According to mBEEF, trigonal tantalum niobium vanadium carbide (TaNb2VC2) in No. 156 (remark: doubtful: it includes the strain energy of another functional's geometry) has an energy of formation of -0.51 eV per atom.
At the r²SCAN level, tetragonal La-Ni-Cu-Al compound LaNiCuAl2(100) surface in No. 129 (thickness t = 10.6 Å) shows a surface energy of 1.35 J/m².
According to r2SCAN+rVV10, monoclinic niobium titanium selenide (Nb2TiSe6) in No. 12 has a density of states within about 0.2 eV of the Fermi level of 0.564 states/eV per atom.
According to HSE06, tetragonal LaZnPO(100) surface in No. 129 (thickness t = 12.0 Å) has an electron affinity of 2.23 eV.
According to LDA, orthorhombic V-Cr compound VCr3(001) surface in No. 63 (thickness t = 8.1 Å) has a density of states within about 0.2 eV of the Fermi level of 0.997 states/eV per atom.
According to OFR2, orthorhombic Sr-Zn-Al compound Sr6Zn5Al in No. 65 (remark: doubtful: it includes the strain energy of another functional's geometry) has an energy of formation of -0.14 eV per atom.
According to r²SCAN, Mg substituting for Cu in β-PdCu (site fraction 1/16) (remark: doubtful) has a density of states within about 0.4 eV of the Fermi level of 0.714 states/eV per atom.
According to TASK, a neutral In vacancy in monoclinic magnesium copper indium selenide (Mg2CuInSe4) in No. 8 (32-atom host supercell) (remark: doubtful: the moment doesn't fit the electron count, so bands are partly filled on this k-mesh) has a net spin moment of the cell of 2.825 μB and a largest spin moment on one atom of 0.390 μB.
According to PBEsol, the (010) surface of CuAlSSe in Cc (11.5 Å film) has an ionization potential of 5.47 eV.
At the r²SCAN level, rhombohedral Ir-Co compound Ir4Co(10-11) surface in No. 166 (thickness t = 9.3 Å) (remark: doubtful) shows a surface energy of 2.93 J/m².
At the r2SCAN+rVV10 level, Co substituting for Ge in L12 Ni3Ge (site fraction 1/8) shows a density of states within about 0.4 eV of the Fermi level of 0.678 states/eV per atom, a spin polarisation near the Fermi level of -41.23 %, a net spin moment of the cell of 6.934 μB and a largest spin moment on one atom of 2.291 μB.
According to PBEsol, a neutral Ga vacancy (next to 3 As, 2 Ga and 1 Sb) in Ga2AsSb in P21 (32-atom cell) has a density of states within about 0.4 eV of the Fermi level of 0.391 states/eV per atom.